| crystal | symmetry | theory | cV(298 K) [J/g·K] |
|---|---|---|---|
| ZnBeTe2 | P-4m2 | r2SCAN+rVV10 | 0.273 |
| grossite (CA2) | - | r2SCAN | 0.768 |
| NiP2O6 | C2/c | r2SCAN+U | 0.652 |
| Ag3Ge5P6 | I-43m | r2SCAN | 0.359 |
| RbDyS2 | R-3m | r2SCAN+rVV10 | 0.301 |
| Li2CoCl4 | P2/m | r2SCAN+U | 0.755 |
| manganese hexafluorozirconate | R-3 | r2SCAN+U | 0.656 |
| K2Mn3Cl8 | C2/m | r2SCAN+U+rVV10 | 0.585 |
| Rb2Li14Pb3O14 | Immm | r2SCAN | 0.562 |
| RbGa3 | I-4m2 | r2SCAN | 0.327 |
| gamma-selenium(IV) oxide | - | r2SCAN+rVV10 | 0.509 |
| lithium metaplumbate | C2/c | r2SCAN | 0.460 |
| B1 barium monoxide | - | r2SCAN | 0.306 |
| CaLaAgF6 | P3 | r2SCAN | 0.503 |
| CdGa2Cl8 | C2/m | r2SCAN+rVV10 | 0.473 |
| Na2Dy2B2TeO10 | P21/c | r2SCAN | 0.437 |
| CaVP4O12 | C2/c | r2SCAN+U | 0.698 |
| PbCl2-type barium bromochloride | Pnma | r2SCAN+rVV10 | 0.289 |
| Ba2Sr2P2O | I4/mmm | r2SCAN+rVV10 | 0.312 |
| Ba2AlGeP | P21/m | r2SCAN+rVV10 | 0.289 |
| ZnFeP2O7 | P-1 | r2SCAN+U | 0.615 |
| Ru2SbAs3 | Pm | r2SCAN | 0.252 |
| Mg2GaVO6 | R3 | r2SCAN | 0.683 |
| SrCaZnAsP | Cmc21 | r2SCAN | 0.393 |